First-principles data

- single Nb-for-Si substitution in the terminating Si plane of ZrSi2(021), cell axes ordered c < a < b: rev-vdW-DF2 Nb z-coordinate relative to the top atoms of the clean slab (positive towards vacuum) 0.26 Å, distance of Nb from the ideal lattice position 0.30 Å, shortest Nb–Si distance 2.52 Å, shortest Nb–Zr distance 2.92 Å, q_Bader(Nb) -0.07 e, greatest distance moved by a host atom 0.12 Å
- Nb in place of one Si atom 2.8 Å below the Si/Ti-terminated C54-TiSi2(131) surface, axes a < b < c: rev-vdW-DF2 Nb z-coordinate relative to the top atoms of the clean slab (positive towards vacuum) -2.97 Å, distance of Nb from the ideal lattice position 0.24 Å, shortest Nb–Si distance 2.63 Å, shortest Nb–Ti distance 2.64 Å, q_Bader(Nb) 0.35 e, greatest distance moved by a host atom 0.23 Å